Q: What does vdW-DF2 give for YZr3 [P63/mmc] (remark: doubtful: it includes the strain energy of another functional's geometry)?
A: The ΔE_f is 0.05 eV atom⁻¹.

Q: What does PBEsol give for Pt5Ag [P4/mmm]?
A: The ΔE_f is 0.01 eV atom⁻¹.

Task: estimate the rev-vdW-DF2 result for RhNbSe2Te2 [Pm].
Answer: ΔE_f -0.53 eV atom⁻¹

Task: estimate the HSE06 result for Al6As5Se [C2/m].
Answer: ΔE_f -0.37 eV atom⁻¹